DFT results

Formula & Symmetry & Functional & Remark & Result \\
\hline
MnThI6 & R-3 & r2SCAN+U & - & largest atomic magnetic moment 4.65 μB; net magnetization 0.00 T; energy of the lowest non-ferromagnetic order relative to the ferromagnetic state -1 meV per magnetic atom \\
Na3Mn2FeO6 & C2/m, monoclinic & r2SCAN+U+rVV10 & - & largest atomic magnetic moment 3.96 μB; net magnetization 0.00 T; energy of the lowest non-ferromagnetic order relative to the ferromagnetic state -25 meV per magnetic atom \\
UFeRuSi2 & P4/nmm, tetragonal & r2SCAN & - & largest atomic magnetic moment 2.19 μB; net magnetization 0.00 T; Fermi-level spin polarization magnitude 0.0 %; energy of the lowest non-ferromagnetic order relative to the ferromagnetic state -13.2 meV per magnetic atom \\
Cs2FeAuCl6 & I4/mmm, tetragonal & r2SCAN+rVV10 & - & largest atomic magnetic moment 3.84 μB; net magnetization 0.00 T; energy of the lowest non-ferromagnetic order relative to the ferromagnetic state -116 meV per magnetic atom \\
TlMnO(OH)3 & P1, triclinic & r2SCAN+U+rVV10 & the magnetic order is undecided & largest atomic magnetic moment 2.62 μB; net magnetization 0.36 T; energy of the lowest non-ferromagnetic order relative to the ferromagnetic state -0.2 meV per magnetic atom \\
La2Co2Ni5B6 & C2/m, monoclinic & PBE & - & largest atomic magnetic moment 0.26 μB; net magnetization 0.00 T; Fermi-level spin polarization magnitude 0.0 %; energy of the lowest non-ferromagnetic order relative to the ferromagnetic state -1 meV per magnetic atom \\
BaMnSi2O6 & I4/m, tetragonal & r2SCAN+U & - & largest atomic magnetic moment 4.06 μB; net magnetization 0.00 T; energy of the lowest non-ferromagnetic order relative to the ferromagnetic state -48 meV per magnetic atom \\
CoGeF6 & R-3, rhombohedral & r2SCAN+U & - & largest atomic magnetic moment 2.67 μB; net magnetization 0.00 T; energy of the lowest non-ferromagnetic order relative to the ferromagnetic state -1 meV per magnetic atom \\
kesterite Ag2MnSnSe4 & - & r2SCAN & - & largest atomic magnetic moment 4.27 μB; net magnetization 0.00 T; energy of the lowest non-ferromagnetic order relative to the ferromagnetic state -10 meV per magnetic atom \\
TiMnSb2 & P-3m1, trigonal & r2SCAN+rVV10 & - & largest atomic magnetic moment 3.89 μB; net magnetization 0.60 T; Fermi-level spin polarization magnitude 6 %; energy of the lowest non-ferromagnetic order relative to the ferromagnetic state 31 meV per magnetic atom \\
LiNiF3 & P1, triclinic & r2SCAN+rVV10 & the magnetic order is undecided & largest atomic magnetic moment 1.71 μB; net magnetization 0.00 T; energy of the lowest non-ferromagnetic order relative to the ferromagnetic state -12 meV per magnetic atom \\
PbFe2O4 & P63 & r2SCAN+U & - & largest atomic magnetic moment 3.66 μB; net magnetization 0.00 T; energy of the lowest non-ferromagnetic order relative to the ferromagnetic state -324 meV per magnetic atom \\
LiMg2Mn2CrO8 & Cm, monoclinic & r2SCAN+U & the magnetic order is undecided & largest atomic magnetic moment 2.66 μB; net magnetization 0.74 T; energy of the lowest non-ferromagnetic order relative to the ferromagnetic state -0.1 meV per magnetic atom \\
Cs2PdGeCl6 & Fm-3m, cubic & r2SCAN+rVV10 & - & largest atomic magnetic moment 0.94 μB; net magnetization 0.00 T \\
UNpMnB6 & Pbam, orthorhombic & r2SCAN & - & largest atomic magnetic moment 3.02 μB; net magnetization 0.00 T; Fermi-level spin polarization magnitude 0.0 %; energy of the lowest non-ferromagnetic order relative to the ferromagnetic state -24 meV per magnetic atom \\
CrNiB & Pnma, orthorhombic & r2SCAN & - & largest atomic magnetic moment 2.26 μB; net magnetization 0.00 T; Fermi-level spin polarization magnitude 0.0 %; energy of the lowest non-ferromagnetic order relative to the ferromagnetic state -219 meV per magnetic atom \\
Gd2GeI2 & P-3m1 & r2SCAN+rVV10 & - & largest atomic magnetic moment 7.06 μB; net magnetization 0.00 T; energy of the lowest non-ferromagnetic order relative to the ferromagnetic state -14 meV per magnetic atom \\
ordered Rb0.5K0.5FeO2 & P21, monoclinic & r2SCAN & - & largest atomic magnetic moment 3.49 μB; net magnetization 0.00 T; energy of the lowest non-ferromagnetic order relative to the ferromagnetic state -457 meV per magnetic atom \\
TlV5S8 & C2/m, monoclinic & PBEsol & - & largest atomic magnetic moment 0.31 μB; net magnetization 0.05 T; Fermi-level spin polarization magnitude 18 %; energy of the lowest non-ferromagnetic order relative to the ferromagnetic state 7 meV per magnetic atom \\
HfV2N & P4/nmm, tetragonal & r2SCAN & - & largest atomic magnetic moment 1.32 μB; net magnetization 0.00 T; Fermi-level spin polarization magnitude 0.0 % \\
cubic potassium hexabromorhenate & Fm-3m, cubic & PBE & - & largest atomic magnetic moment 1.89 μB; net magnetization 0.00 T; energy of the lowest non-ferromagnetic order relative to the ferromagnetic state -21 meV per magnetic atom \\
Zr6Fe6Co16Al & Fm-3m & r2SCAN & - & largest atomic magnetic moment 2.74 μB; net magnetization 1.01 T; Fermi-level spin polarization magnitude 24 %; energy of the lowest non-ferromagnetic order relative to the ferromagnetic state 58 meV per magnetic atom \\
K2MnCl5 & P4/mmm, tetragonal & r2SCAN+U & - & largest atomic magnetic moment 3.76 μB; net magnetization 0.00 T; energy of the lowest non-ferromagnetic order relative to the ferromagnetic state -59 meV per magnetic atom \\
Sr3Co3O8 & P-3, trigonal & r2SCAN & - & largest atomic magnetic moment 2.80 μB; net magnetization 0.44 T; energy of the lowest non-ferromagnetic order relative to the ferromagnetic state -31 meV per magnetic atom \\
Eu2ZnH4Cl2 & C2, monoclinic & r2SCAN & - & largest atomic magnetic moment 6.72 μB; net magnetization 1.12 T; energy of the lowest non-ferromagnetic order relative to the ferromagnetic state 1 meV per magnetic atom \\
Ba8PdTe5O24 & C2/m, monoclinic & r2SCAN & the magnetic order is undecided & largest atomic magnetic moment 1.22 μB; net magnetization 0.02 T; Fermi-level spin polarization magnitude 96 % \\
CsRuWO6 & Imma & r2SCAN & - & largest atomic magnetic moment 1.37 μB; net magnetization 0.00 T; energy of the lowest non-ferromagnetic order relative to the ferromagnetic state -54.5 meV per magnetic atom \\
elpasolite Rb2NaGdF6 & - & PBE & - & largest atomic magnetic moment 6.78 μB; net magnetization 0.43 T; energy of the lowest non-ferromagnetic order relative to the ferromagnetic state 0.0 meV per magnetic atom \\
Li8Fe3N6 & P-4m2 & r2SCAN & - & largest atomic magnetic moment 3.19 μB; net magnetization 0.00 T; Fermi-level spin polarization magnitude 0.0 %; energy of the lowest non-ferromagnetic order relative to the ferromagnetic state -530 meV per magnetic atom \\
LiFeNbO4 & Cm, monoclinic & r2SCAN+U & - & largest atomic magnetic moment 3.39 μB; net magnetization 0.00 T; energy of the lowest non-ferromagnetic order relative to the ferromagnetic state -35 meV per magnetic atom \\
wolframite-type MnReO4 & P2/c & r2SCAN+U & the magnetic order is undecided & largest atomic magnetic moment 4.15 μB; net magnetization 0.68 T; Fermi-level spin polarization magnitude 100 %; energy of the lowest non-ferromagnetic order relative to the ferromagnetic state 1 meV per magnetic atom \\
ScTiFe4Si4 & Pmc21 & r2SCAN & - & largest atomic magnetic moment 2.15 μB; net magnetization 0.00 T; Fermi-level spin polarization magnitude 0.0 %; energy of the lowest non-ferromagnetic order relative to the ferromagnetic state -71 meV per magnetic atom \\